Simulation summary

Calculations on Nb8Co (I4/mmm) with PET-OMat-S (machine-learned potential) yield a lowest optical phonon at the zone centre (negative if imaginary) of 103.8 cm⁻¹.